Task: estimate the DFT-PBEsol result for Pt₃NiRh₃ (Cmcm, orthorhombic).
Answer: density of states within about 0.4 eV of the Fermi level 1.507 states/eV per atom, spin polarisation near the Fermi level -6.73 %, largest spin moment on one atom 0.619 μB and energy of mixing from Rh3Ni4 and Rh3Pt4 in the I4/mmm structure -25.80 meV/atom